Simulation summary

Crystal; Symmetry; Case; Method; Remark; Result
NH2 on an amorphous InGaZnO4 film surface with [OH] = 6.9 nm⁻²; -; coverage 0.86 per nm², intact; r²SCAN+rVV10; "one small patch, and a learned potential made the glass; the surface is metastable, as it has a lower form; a bond of the surface opens"; "shortest bond from adsorbate N to surface Zn 1.99 Å; shortest hydrogen bond (N-H···O, from the adsorbate's H to the acceptor) 1.73 Å; largest change in N-H bond length on adsorption 0.025 Å"
the reaction Ti(CH3CH(CH3)O)3(NH)* → Ti(CH3CH(CH3)OH)(CH3CH(CH3)O)2N* on N/Ti-terminated TiN(100); -; -; harmonic transition-state theory on rev-vdW-DF2; "this method missed its lab check on barriers; no saddle, and the path may rise further"; "log10 of the forward rate constant in s⁻¹ (200 °C) -4.8; log10 of the forward rate constant in s⁻¹ (300 °C) -1.9; log10 of the forward rate constant in s⁻¹ (400 °C) 0.2; log10 of the backward rate constant in s⁻¹ (300 °C) 11.4"
4H-SiC; -; Ir(Si) defect, in its lowest form at each charge; hybrid DFT (HSE06); not checked against measurements; "change in formation energy at a hydrostatic volume change of -1.5% (charge +1, Fermi level at the valence band top) 121 meV; change in formation energy at a hydrostatic volume change of +1.5% (charge +1, Fermi level at the valence band top) -116 meV; change in formation energy at -2% biaxial strain in the (001) plane (charge +1, Fermi level at the valence band top) 374 meV; change in formation energy at +2% biaxial strain in the (001) plane (charge +1, Fermi level at the valence band top) -193 meV; change in formation energy at -1% strain under uniaxial stress along [100] in the most favourable orientation (charge +1, Fermi level at the valence band top) 124 meV; change in formation energy at +1% strain under uniaxial stress along [100] in the most favourable orientation (charge +1, Fermi level at the valence band top) -22 meV"
the gas-phase reaction PMe2(SH) → PMe2 + SH; -; -; ωB97M(2)//PBE0-D3(BJ); not checked against measurements; bond dissociation enthalpy at 298 K 296.2 kJ/mol
gaseous MgI; -; name: magnesium monoiodide; binary-encounter-Bethe (BEB) theory on Hartree-Fock orbitals with an ωB97M-V threshold; not checked against measurements; "peak total electron-impact ionization cross section 9.50 Å²; electron energy at the peak of the ionization cross section 44 eV"
the reaction SiHI* → SiI* + H* on Si-terminated IrSi(011) (axes b < a < c); -; -; RPBE//rev-vdW-DF2; "not checked against measurements; an adsorbate has partly split"; reaction energy (each species adsorbed separately) 0.21 eV
bare C54 TiSi2(001) surface; -; "reaction Ru(chd)(CO)3 → Ru(CO)3* + chd* (with further changes of bonds; Ru(chd)(CO)3 = tricarbonyl(1,3-cyclohexadiene)ruthenium), 1.57 nm² cell, gas at 10 Pa"; transition-state theory on r²SCAN+rVV10; "this method missed its lab check on sticking probabilities; a lower path may exist; includes a rearrangement of the surface; other bonds change too; the adsorbed molecule has a nearly broken bond; the slab has a lower form"; "log10 of the prefactor of the reaction from the adsorbed state in s⁻¹ (250 °C) 13.8; log10 of the rate constant of the reaction from the adsorbed state in s⁻¹ (250 °C) 6.6"
pair of neutral Cl and Bi atoms in vacuum; -; lowest electronic state found, relative to the separate atoms; scalar-relativistic LDA; "not checked against measurements; lacks spin-orbit coupling, which matters here"; "interaction energy (1 Å apart) 173.4 eV; interaction energy (1.1 Å apart) 115.5 eV; interaction energy (1.2 Å apart) 77.36 eV; interaction energy (1.3 Å apart) 51.35 eV; interaction energy (1.4 Å apart) 33.36 eV; interaction energy (1.5 Å apart) 20.89 eV"
amorphous In-Ga-Zn oxide (In:Ga:Zn = 1:1:4); -; "Zn atom (bonded to 4 O; 2.87 Å from the defect) at an O vacancy holding two H (charge +2; as one H on metal and a hydroxyl; the missing O was bonded to 1 Ga and 2 Zn; nearest metals Ga at 1.8 Å, Zn at 1.9 Å, Zn at 2.9 Å, Ga at 3.3 Å and Zn at 3.4 Å)"; LAK on r²SCAN geometries; "such values missed their lab check; a learned potential made the glass; the sign means little, as η is near 1"; quadrupole coupling C_Q of ⁶⁷Zn 36.7 MHz
amorphous indium zinc oxide (1:2 In:Zn) with one O replaced by N; -; mean over sites, Fermi level at the conduction band minimum, against ½N2 and ½O2; HISS; "a learned potential made the glass; not checked against measurements, and a related check on crystals missed"; "formation energy (charge +1) 5.68 eV; formation energy (charge -1) 3.88 eV"
pair of neutral Si and Hg atoms in vacuum; -; lowest electronic state found, classical scattering by the repulsive part of the potential, by centre-of-mass energy; scalar-relativistic ωB97M-V; not checked against measurements; "momentum-transfer cross section (at 100 eV) 4.11 Å²; momentum-transfer cross section (at 300 eV) 2.57 Å²; momentum-transfer cross section (at 1000 eV) 1.35 Å²; momentum-transfer cross section (at 3000 eV) 0.679 Å²"
low quartz (SiO2); -; (P(Si)–Vac(O)) defect complex, charge 0, spin 1/2, about C1 symmetry, nucleus: O with 1 Si at 1.62 Å and 1 P at 1.64 Å, 4.11 Å from the atom with the most spin; DD-PBE0 on HSE06 geometries; -; "isotropic ¹⁷O hyperfine coupling a -94.1 MHz; axial ¹⁷O hyperfine coupling b (A∥ = a + 2b) -15.5 MHz; quadrupole coupling eQVzz/h of ¹⁷O -6.79 MHz; net spin on the atom (in its Voronoi cell) 0.093 electrons"
clean SrO-terminated (001) surface of tetragonal SrTiO3; -; etch step PF3(g) → F (on 3 Sr and 1 Ti) + PF2 (on 1 O and 2 Sr) (PF3 breaking its P-F bond), 1.21 nm² cell; HSE06-D3(BJ)//r²SCAN+rVV10; not checked against measurements; reaction energy (from the separated reactants to the product) -3.11 eV
Sc-substituted wurtzite Zn0.67Mg0.33O (cation-site fraction 4.17%) with compensating cation vacancies (cation-site fraction 2.08%); -; stress-free, one quasi-random Zn29Mg16Sc2O48 cell; r²SCAN+rVV10; not checked against measurements; longitudinal sound speed along c at open circuit 6.52 km/s
W3NiB3; Cmcm; r2SCAN structure, axes a < b < c; DFT (r2SCAN); -; "product ρλ of resistivity and mean free path (constant mean free path, along a) 16.0 ×10⁻¹⁶ Ω m²; product ρλ of resistivity and mean free path (constant mean free path, along b) 13.0 ×10⁻¹⁶ Ω m²; product ρλ of resistivity and mean free path (constant mean free path, along c) 15.1 ×10⁻¹⁶ Ω m²; product ρλ of resistivity and mean free path (constant mean free path, from the conductivity's mean over directions) 14.6 ×10⁻¹⁶ Ω m²"
a 4-atom Co cluster on bare β-Si3N4(0001); -; lowest form found, unreacted with the surface; r²SCAN+rVV10; "this method missed its lab check; the surface is metastable, as it has a lower form; the reference is hcp Co, though this method puts fcc lower"; energy per atom relative to the bulk metal 0.33 eV